Simulation summary

Within DFT-HSE06, an O vacancy with added N near the interface of amorphous Al2O3 on ZnO(11-20) (0.5 Å into the amorphous Al2O3 from interface 1) (remark: one site in one model; a lower structure may be missing; not checked against measurements) is found to have a binding energy (positive if bound) relative to a free N atom (Fermi level at the CBM of ZnO) of 4.33 eV.

Within r2SCAN+rVV10, the reaction Zn-O + H2 → Zn-H + H-O of one molecule with one Zn-O bond in amorphous Zn2SiO4 (at one 2.07 Å bond picked as typical, with the attacked Zn bonded to 5 O, and the leaving O to 1 Si and 3 Zn at angles of 96°, 117° and 121° to the bond, with the molecule beside it, before it reacts) (remark: a learned potential made the glass) is found to have a distance from the attacked Zn to the leaving O of 2.18 Å, a distance from the attacked Zn to the molecule's attacking H of 2.27 Å, a distance from the molecule's attacking H to the transferred H of 0.76 Å and a distance from the leaving O to the transferred H of 2.05 Å.

Within r2SCAN+rVV10//rev-vdW-DF2, the reaction SiClI2* → SiClI* + I* on Si-terminated HfSi(210) (axes b < c < a) (remark: the same calculation in rev-vdW-DF2 missed its lab check) is found to have an activation barrier from the adsorbed reactant of 0.07 eV.

one H₂O molecule on an unsupported monolayer of h-BN perforated by an N-centred four-atom vacancy cluster with 6 singly H-capped rim atoms was studied in r2SCAN+rVV10 (remark: r2SCAN+rVV10 missed its lab check on the few such cases measured), where its energy relative to the free gas (at the transition state for passing through) equals 0.43 eV, its adsorption energy (in its physisorption well, negative if bound) equals -0.420 eV and its barrier to pass through the sheet from its physisorption well equals 0.85 eV.

Within DD-PBE0 on HSE06 geometries, a lanthanum–titanium defect pair (La_Hf–Ti_Hf) in ordered Hf₀.₅Zr₀.₅O₂ (Pc, No. 7) (polar orthorhombic phase, Hf and Zr in alternate (001) planes, charge 0, spin 1/2, about C1 symmetry, nucleus: Ti with 7 O at 1.86 to 2.40 Å, part of the defect, 2.16 Å from the atom with the most spin) (remark: a lower, rearranged state exists) is found to have a net spin on the atom (in its Voronoi cell) of -0.034 electrons.

a ferroelectric Pca2_1 Hf₀.₅Zr₀.₅O₂(001) film sandwiched between W(110) electrodes under short-circuit conditions (8 cation planes thick, ordered alloy, bcc W strained to fit the film, abrupt single-domain model, polarization counted from cubic fluorite, with La in place of all the outermost cations and 1/2 O removed for each outermost cation at its top interface, at the bottom electrode) was studied in RPBE on r2SCAN+rVV10 geometries (remark: the same calculation in r2SCAN+rVV10 missed its lab check; includes any change in the interface's bonding), where its change in the electron barrier on polarization switching (pointing away from the electrode minus toward it) equals -0.45 eV.

Within HSE06 on r2SCAN geometries, an O atom (bonded to 4 In; 2.57 Å from the defect) at an O vacancy holding one H (charge -1; as H on metal; the missing O was bonded to 3 In and 1 Ga; nearest metals In at 1.8 Å, Ga at 1.9 Å, In at 2.4 Å, In at 2.8 Å and In at 3.4 Å) in a-InGaZnO (In:Ga:Zn = 10:1:1) (remark: such values missed their lab check; a learned potential made the glass; it may ionize in a larger cell; metals trap two of the electrons, and in HSE06 such forms are almost never as stable as charge +1) is found to have a quadrupole coupling C_Q of ¹⁷O of -3.63 MHz.

a short-circuited Nb(111)/wurtzite AlN(0001)/Nb(111) capacitor (8 cation planes thick, bcc Nb strained to fit the film, abrupt single-domain model) was studied in LDA on r2SCAN+rVV10 geometries (remark: not checked against measurements; an electrode reconstructed), where its out-of-plane electric field in the film (negative if it opposes the polarization) equals 0.9 MV/cm.